Simulation summary

Within PBEsol, Cr3W6Mo2 in C2/m is found to have a N(E) within ~0.4 eV of E_F of 0.721 states/eV per atom.
Within HSE06, Pt10GaPb in Pmmm is found to have a N(E) within ~0.4 eV of E_F of 0.577 states/eV per atom.
Within r²SCAN+rVV10, CoNi3Au2Sn8 in Pm (fixed CoPd3Au2Sn8 cell) is found to have a N(E) within ~0.4 eV of E_F of 0.419 states/eV per atom.
Ba2SrCu3As3 in R32 (R32 ordering, 42% unlike pairs) was studied in r2SCAN, where its N(E) within ~0.4 eV of E_F equals 0.221 states/eV per atom and its relative energy vs. the R32 ordering with 67% heteroatomic pairs equals -4.556 meV/atom.